Simulation summary

Within r2SCAN meta-GGA, Ag2SnAsP (P2/c) (2 + 2 superlattice) is found to have a formation energy from the elements of 0.1 eV atom⁻¹.

YSrO2Br (I4mm) was studied in MACE-MPA-0 (machine-learned potential), where its formation energy from the elements equals -3.0 eV atom⁻¹.

Within PET-OMat-S (machine-learned potential), PtIrNb2Si2 (P21/c) (2 + 2 superlattice) is found to have a formation energy from the elements of -0.8 eV atom⁻¹.

V8WMo (P4/n) (2 + 2 superlattice) was studied in DFT (PBEsol), where its formation energy from the elements equals 0.0 eV atom⁻¹.

Within DFT-LDA, L12 Ni3Mn is found to have a formation energy from the elements of 0.0 eV atom⁻¹.

LiCu3 (Pm-3m) was studied in SCAN+rVV10, where its formation energy from the elements equals 0.0 eV atom⁻¹.

Nb2Mo4Co3Ru3 (Pmm2) (2 + 2 superlattice) was studied in SOGGA11 (remark: doubtful: it includes the strain energy of another functional's geometry), where its formation energy from the elements equals 0.1 eV atom⁻¹.

Within DFT (PBEsol), PdCoHf2 (Amm2) is found to have a formation energy from the elements of -0.5 eV atom⁻¹.

TiCoB3 (Cmcm) was studied in DFT (PBEsol), where its formation energy from the elements equals -0.8 eV atom⁻¹.

GaHg3Sr2Ba2 (Pmm2) (1 + 1 superlattice) was studied in HSE06 hybrid DFT, where its formation energy from the elements equals -0.5 eV atom⁻¹.

Within PBEsol+D3, Ge2InGaBi2Se2 (P3m1) (2 + 2 superlattice) (remark: doubtful: it includes the strain energy of another functional's geometry) is found to have a formation energy from the elements of -0.1 eV atom⁻¹.

Within SevenNet-l3i5 (machine-learned potential), Ga2Mn2SmLa (P4mm) (1 + 1 superlattice) is found to have a formation energy from the elements of -0.2 eV atom⁻¹.